DFT results

Calculations on tetragonal CaTiN2 in I-42d with r2SCAN (remark: doubtful) yield an electron effective mass of 1.46 electron masses.
With OFR2, we obtain for tetragonal Ti4NiAg in P4/mmm (ε_biax = -1% in the (110) plane) a calculated band gap of 0.00 eV.
Calculations on Pb2H2Cl4 in P21/c with HSE06 yield a calculated smallest direct gap of 2.020 eV and a hole mass (harmonic mean over directions) of 1.249 m_e.
With PET-MAD-S 1.6 (machine-learned potential), we obtain for tetragonal Hf4NbN4 in I4/m a bulk modulus of 216 GPa.